## interstitial O in amorphous In-Ga-Zn-O with an In:Ga:Zn atomic ratio of 1:4:1, at a site where it rests at charge 0 as a peroxide ion, with O bonded to Ga at 1.92 Å, Ga at 1.95 Å, and O bonded to Zn at 2.07 Å, In at 2.25 Å, Fermi level at the conduction band minimum, against ½O2
HISS results
remark: a learned potential made the glass; not checked against measurements, and a related check on crystals missed; one site in one model
formation energy (charge 0): 0.53 eV
formation energy (charge -2): -3.10 eV

## non-crystalline In–Ga–Zn oxide with [In]:[Ga]:[Zn] = 2:1:1, O atom (bonded to 3 In at 2.04 to 2.14 Å), pristine structure from quench run 3
LAK on r²SCAN geometries results
remark: such values missed their lab check; a learned potential made the glass
quadrupole coupling C_Q of ¹⁷O: 3.77 MHz

## N segregant at the Ti-terminated Rh(111)/TiN(111) coincidence interface, one impurity atom per 1.00 nm², near-coincidence match of 16:13 surface cells, in-plane rotation 13.9°, misfit accommodated by straining TiN -0.4% and -0.4%
DFT-r2SCAN results
remark: this method missed its lab check; an idealized interface, with no sites tried inside the TiN; the conductor would break within itself first
Rice-Wang change in the work of separation per solute atom (negative if embrittling) (solute on the TiN fracture surface): -2.33 eV
change in the work of separation per area (solute on the TiN fracture surface): -0.37 J/m²

## wurtzite GaN (space group P63mc), Mg on Ga's site next to a vacancy of Ga, charge -1, spin 3/2, about C1 symmetry, nucleus: Ga with 4 N at 1.89 to 1.97 Å, 1.89 Å from the atom with the most spin
DD-PBE0 on HSE06 geometries results
remark: the isotropic part lacks core polarization
isotropic ⁶⁹Ga hyperfine coupling a: -34.5 MHz
axial ⁶⁹Ga hyperfine coupling b (A∥ = a + 2b): 0.49 MHz

## IrF* dissociation to Ir* and F* on Ir(111) at a preadsorbed O coverage of 7.8 nm⁻², lateral cell area: 1.03 nm²
optB88-vdW//rev-vdW-DF2 results
remark: this method puts whole depositions too far uphill
reaction energy (each species adsorbed separately): 0.14 eV

## polar o-Hf0.5Zr0.5O2 with 9.38% of the cations replaced by Ti, σ = 0, Zr15Hf14Ti3O64 SQS (one configuration), homogeneous P reversal through Pbcm, O anions traversing the metal planes
r²SCAN+rVV10 results
remark: this method missed its lab check; real films switch at far lower fields
intrinsic coercive field from the path's steepest slope (forward): 13.8 MV/cm
intrinsic coercive field from the path's steepest slope (backward): 13.8 MV/cm

## gas-phase dissociative electron attachment e⁻ + Ni(OH)(acac) → Ni(acac) + OH⁻, acac: acetylacetonato
B2GP-PLYP-D3(BJ)//ωB97X-D3(BJ) results
remark: not checked against measurements
thermochemical threshold energy at 0 K: 1.33 eV

## bixbyite In2O3 (space group Ia-3), N on O's site next to N on O's site, charge +3, spin 1/2, about C1 symmetry, nucleus: In with 4 O at 2.06 to 2.12 Å and 2 N at 2.34 to 2.40 Å, 2.4 Å from the atom with the most spin
DD-PBE0 on HSE06 geometries results
quadrupole coupling eQVzz/h of ¹¹⁵In: 489 MHz
net spin on the atom (in its Voronoi cell): 0.009 electrons

## Ag adatom on a free-standing 1H-TaS2 monolayer containing a single top-layer S vacancy
r²SCAN+rVV10 on rev-vdW-DF2 geometries results
remark: not checked against measurements; from below, a trap on the path costs more to leave; noisy, as this method makes the sheet falsely magnetic
barrier to pass through the sheet from where it lands (from above): 3.84 eV
barrier to pass through the sheet from where it lands (from below): 2.93 eV

## C54 TiSi2(001) / one sheet of h-BN / C54 TiSi2(001) junction, listed from the bottom up, matched at 1:4:1 surface cells, strained by up to 2.8%, each crystal's close-packed rows turned from the last one's by 29° then 29°, with a the shortest axis and c the longest, taking the sheet's zigzag rows
rev-vdW-DF2 results
remark: the same calculation in r2SCAN missed its lab check; an idealized interface
work of adhesion (between the h-BN and the upper TiSi2): 0.56 J/m²

## monoclinic HfO2 (space group P2_1/c), Au in an interstitial position, charge 0, spin 1/2, about C1 symmetry, nucleus: O with 4 Hf at 2.06 to 2.46 Å and 1 Au at 2.35 Å, 2.35 Å from the atom with the most spin
r²SCAN on HSE06 geometries results
remark: this charge is never the stable one
quadrupole coupling eQVzz/h of ¹⁷O: -1.37 MHz
net spin on the atom (in its Voronoi cell): 0.083 electrons

## (110) slab in vacuum with 9 cation layers cleaved from bulk rock-salt ZnO (space group Fm-3m), zero adsorbate coverage
r²SCAN+rVV10 results
remark: not checked against measurements
effective coordination number in cation layer 1 (counted from the surface, mean of both faces): 3.9
effective coordination number in cation layer 2 (counted from the surface, mean of both faces): 5.8
effective coordination number in cation layer 3 (counted from the surface, mean of both faces): 6.0
effective coordination number in cation layer 4 (counted from the surface, mean of both faces): 6.0
effective coordination number in cation layer 5 (counted from the surface, mean of both faces): 6.0

## bare W(110), reaction Hf(NEtMe)4 → C12H31HfN4* + H* (by C-H scission; Hf(NEtMe)4 = tetrakis(ethylmethylamido)hafnium) at a full inhibitor layer of butanal (bound by butanal → C4H7O* + ½ H2; 4.0 per nm²), less one molecule per cell,, 1.48 nm² cell
r²SCAN+rVV10 results
reacting C-H distance at the transition state: 1.71 Å
reacting H-W distance at the transition state: 2.00 Å
reacting C-W distance at the transition state: 3.23 Å

## thermal ALD of RhSi on Si-terminated MnP-type RhSi(011) (axes b < a < c) from Rh(CH2CHCH2)(CO)2, then SiH2Cl2, doses: 10 Pa for 2 s then 100 Pa for 10 s, with 5 s purges
a mean-field microkinetic model on rev-vdW-DF2 (worse than guessing on published processes) results
remark: this model missed its lab check; growth from the precursor alone may be false; the model has no sink for the precursor's carbon, so any that stays limits growth; some by-products' volatility is assumed; unlimited, CVD-like growth from an endless supply of gas, with solid C favoured
net Rh growth per cycle (400 °C): 42 atoms/nm²
net Si growth per cycle (400 °C): 34 atoms/nm²

## gaseous PbH
PBE0-D3(BJ) results
remark: spin-orbit coupling is treated only roughly
dipole moment: 1.05 D
HOMO energy: -4.74 eV
theoretical HOMO-LUMO gap: 1.78 eV
zero-point energy: 9.6 kJ/mol
standard entropy at 298 K: 221 J/(mol K)
harmonic wavenumber of the strongest infrared band: 1610 cm-1

## adsorbed N2 on Mo(110) with preadsorbed O at 10.7 atoms/nm², lateral cell area: 1.12 nm²
rev-vdW-DF2 results
remark: this method missed its lab check on clean surfaces; the layer has a lower arrangement that the search missed
adsorption energy (negative if bound): -0.68 eV
change in adsorption energy from the clean surface (positive if weaker): 0.93 eV